compound  functional  remark  result
H-occupied O vacancy in amorphous Ga-Sn oxide with Ga:Sn = 1:1  r²SCAN  a learned potential made the glass; not checked against measurements  site-to-site spread (SD) of the lowest single-jump barrier, metal-site H to OH, q = +1 0.15 eV
interstitial O in amorphous In-Ga-Zn oxide (In:Ga:Zn = 2:3:1)  HISS  a learned potential made the glass; not checked against measurements; it may sooner change its charge at some sites; a lower hop is often missed  standard deviation over sites of the lowest single-hop barrier (charge -2, the spare oxide ion moves on) 0.32 eV
interstitial F in amorphous In-Ga oxide (In:Ga = 1:1)  DD-PBE0  a learned potential made the glass; not checked against measurements; a lower hop is often missed; one hop doesn't show how mobile it is  site-to-site standard deviation of the lowest single-hop migration barrier of F in charge state -1 0.28 eV
interstitial F in amorphous In-Ga oxide (In:Ga = 2:1)  HSE  a learned potential made the glass; not checked against measurements; a lower hop is often missed; one hop doesn't show how mobile it is  site-to-site standard deviation of the lowest single-hop migration barrier of F in charge state -1 0.52 eV
an O vacancy holding one H in amorphous In-Ga-Zn oxide (In:Ga:Zn = 2:1:2)  r²SCAN  a learned potential made the glass; not checked against measurements; in r2SCAN it would probably ionise first at some sites  site-to-site spread (SD) of the lowest single-jump barrier, metal-site H to OH, q = +1 0.23 eV
oxygen vacancy in amorphous indium–gallium–tin oxide (In:Ga:Sn atomic ratio 4:1:1)  r²SCAN  a learned potential made the glass; not checked against measurements  site-to-site standard deviation of the minimum single-hop vacancy migration barrier, q = +2 0.34 eV